Calculated properties

According to HSE06, PtCoO$_{2}$ (R$\bar{3}$m) (-1% strain applied along the [1$\bar{1}$00] axis) has a density of states within about 0.2 eV of the Fermi energy of 0.063 states/eV per atom, an energy relative to the unstrained structure of 0.418 meV/atom and a uniaxial stress (+ tensile, − compressive) of -1.751 GPa.